crystal; space group; case; theory; remark; result
Mg₂SbN; #166; -; HSE; -; lowest optical phonon at the zone centre (negative if imaginary) 51.83 cm⁻¹
Al₃N₂P; #44; (001) biaxial strain, ε = -0.8%; GGA-PBEsol; without LO-TO splitting; highest zone-center phonon frequency 655 cm-1